We ran PBE on ordered Na0.5Li0.5Ta0.5Nb0.5O3 (C2) and found that its ⟨d⟩ from the Na site to its 7 NNs is 2.509 angstrom.